Calculated properties

GW (G0W0@r2SCAN) run on strontium titanium tin oxide Sr3Ti2SnO9 (P-3m1), uniaxial [11-20] strain of -1.2% finished: calculated smallest direct gap = 4.543 eV
r2SCAN+D3(BJ) run on MgAl2O4 spinel (Fd-3m), +2.4% uniaxial strain along [111], other dimensions held finished: energy relative to the unstrained cell = 6.745 meV/atom, uniaxial stress, positive in tension = 9.509 GPa
HISS run on Nb3Au (Pm-3n), +1.5% biaxial strain in the (111) plane finished: lowest optical phonon at the zone centre (negative if imaginary) = 73.14 cm⁻¹
GGA-PBEsol run on Cs3Au2Br (Immm) finished: calculated band gap = 2.5 eV
HSE run on Ba-Cd-Ag-Zn compound BaCd2AgZn (Fmm2) finished: calculated band gap = 0.0 eV
GGA-PBEsol run on BaTiP2O8 (P-3m1) finished: formation energy = -2.8 eV/atom
rSCAN run on vanadium cobalt germanide VCoGe (F-43m) finished: volume = 14 Å³/atom
GGA-PBEsol run on potassium yttrium fluoride KY2F7 (Cmmm), lattice parameters set to KSc2F7 values finished: lowest optical phonon at the zone centre (negative if imaginary) = -171.9 cm⁻¹, mean electronic relative permittivity = 2.336, long-wavelength refractive index (mean over directions) = 1.528
LDA+SOC run on calcium lutetium sulfide CaLuS2 (P6_3/mmc) finished: calculated band gap = 0.0 eV
rVV10 run on TiSe2Br2 (C2/m) (remark: without LO-TO splitting) finished: highest zone-center phonon frequency = 317 cm-1
rVV10 run on Ga3AsSe3Te3 (R3m) finished: volume = 26 Å³/atom
GGA-PBEsol run on Al4NP2Sb (P-4m2) (remark: without LO-TO splitting) finished: highest zone-center phonon frequency = 474 cm-1